crystal & space group & system & method & result \\
\hline
triclinic C20H24N2O14Rb2 & P-1 & (010) surface plane, terminated by H over 2 H, from the bulk band edges & HSE06 & electron affinity χ 4.06 eV \\
rhombohedral cadmium cyanamide & R-3m & neutral cadmium vacancy, Cd-rich & r2SCAN & unrelaxed defect formation energy 4.63 eV; net moment change 0.0 μ_B \\